[r²SCAN+rVV10] RbSrBi (#194): atomic volume = 38 Å³ per atom
[r²SCAN+rVV10] TiF₂ (titanium difluoride) (#225): magnetic moment = 0.0 μ_B/atom
[HSE] Li₃NbO₄ (lithium orthoniobate) (#31): theoretical smallest direct gap = 7.09 eV
[a switching path (energies and Berry phases in r²SCAN+rVV10)] K₂Ag₂SnTe₄ (#42): intrinsic coercive field = 40.0 MV/cm
[r²SCAN+rVV10] NaTlTeO₃ (#144): formation energy per atom = -1.3 eV atom⁻¹
[r²SCAN] Mg₆V₄As₂O₂₁ (#12): magnetic moment = 0.0 μ_B/atom
[HSE] PbMoO₄ (lead(II) molybdate) (#141): theoretical smallest direct gap = 3.84 eV
[r²SCAN] RbSb₂F₇ (#11): calculated density = 4.07 g cm⁻³, energy relative to competing phases = 20 meV/atom, atomisation energy per atom = 3.83 eV atom⁻¹ [experimental value: RbSb2F7 (monoclinic, P21/c): density = 4.328 g/cm³]
[r²SCAN+rVV10] FrBaP (#129): magnetic moment = 0.0 μ_B/atom
[r²SCAN+U] clinopyroxene CaCoSi₂O₆: magnetic moment = 0.0 μ_B/atom
[r²SCAN+rVV10] Sn3OsWO4 (R3m): theoretical band-gap energy = 1.4 eV
[r²SCAN] LuAg2ScO4 (P2/m): theoretical smallest direct gap = 2.80 eV
[r²SCAN] TlZnMoO₄(OH) (#19): atomic volume = 14 Å³ per atom
[HSE06, of the electrons alone, at long wavelengths] Mg₇H₁₂F₂ (#8): optical anisotropy Δn = 0.197, refraction index = 1.535
[r²SCAN] rock-salt yttrium monoselenide (#225): r2SCAN resistivity of a square wire of width 8 nm at 300 K = 47.5 uOhm cm, density × phonon-limited electrical resistivity at 300 K = 225.6 μΩ cm g/cm³
[HSE] Li₂CaSbH (#123): theoretical band-gap energy = 0.6 eV